Computed values

MoAg2 (Immm) was studied in r²SCAN, where its mean density of states in a window of roughly ±0.2 eV centred on EF equals 0.691 states/eV per atom, its average Fermi velocity equals 4.072 10⁵ m/s, its spin polarization near EF equals 47.96 % and its largest on-site spin moment equals 0.894 μB.

TiTaCu2 (Fm-3m, cubic) (in the TiTaMo2 lattice) was studied in GGA-PBEsol, where its mean density of states in a window of roughly ±0.2 eV centred on EF equals 1.264 states/eV per atom, its average Fermi velocity equals 1.894 10⁵ m/s, its Drude ħω_p (rms average over x, y and z) equals 3.326 eV and its bulk resistivity × MFP, directional mean equals 11.55 10⁻¹⁶ Ω m².